r²SCAN+rVV10 run on isolated slab with 6 metal-atom layers built from bulk ferroelectric Pca21 HfO₂ in the (010) orientation, polar axis c, with 1 × (O replaced by 2 Cl) on each face per 26 Å² cell (remark: not checked against measurements) finished: cation-plane spacing d(1–2), numbered from the outermost plane, mean of top and bottom = 2.316 angstrom, cation-plane spacing d(2–3), numbered from the outermost plane, mean of top and bottom = 2.691 angstrom, cation-plane spacing d(3–4), numbered from the outermost plane, mean of top and bottom = 2.325 angstrom
r²SCAN+rVV10 run on free-standing (101) slab of tetragonal (P42/nmc) ZrO₂ with 5 cation layers, indexed on a 3.6 × 3.6 × 5.2 Å cell, with 2 H2O taken up on each face per 45 Å² cell (remark: not checked against measurements) finished: cation-plane spacing d(1–2), numbered from the outermost plane, mean of top and bottom = 3.037 angstrom, cation-plane spacing d(2–3), numbered from the outermost plane, mean of top and bottom = 2.984 angstrom
r²SCAN+rVV10 run on freestanding (001)-oriented monoclinic Hf₀.₅Zr₀.₅O₂ (P21/c) thin film with a thickness of 6 cation layers, Hf and Zr in alternate planes, at -3% biaxial strain, bare (remark: not checked against measurements) finished: interlayer spacing between cation layers 1 and 2 (numbered from the surface with the higher vacuum level) = 2.715 angstrom, interlayer spacing between cation layers 2 and 3 (numbered from the surface with the higher vacuum level) = 2.702 angstrom, interlayer spacing between cation layers 3 and 4 (numbered from the surface with the higher vacuum level) = 2.697 angstrom, interlayer spacing between cation layers 4 and 5 (numbered from the surface with the higher vacuum level) = 2.702 angstrom, interlayer spacing between cation layers 5 and 6 (numbered from the surface with the higher vacuum level) = 2.705 angstrom